DFT results

Cu substituting for Fe (next to 3 Fe and 5 Si) in Fe11Si5 (Pm-3m) (1 in 22) was studied in DFT-PBEsol, where its substitution energy E_sub equals 1.2 eV.